formula; space group; case; functional; remark; result
NbHf2CN2; I4mm, no. 107; (110)-oriented surface, film thickness 11.2 Å; optB86b-vdW; doubtful: it includes the strain energy of another functional's geometry; surface energy 1.9 J/m2
Au3Rb5O2; Pbam, no. 55; (100)-oriented surface, film thickness 14.6 Å; HSE06; -; "mean distance to the nearest neighbour 2.701 Å; distance between the film's outermost nuclei 14.48 Å; shortest distance between two atoms 1.950 Å"